Within r²SCAN+rVV10, Bi3InTe6 (P21/m) is found to have a net magnetic moment of 0.00 μB per atom.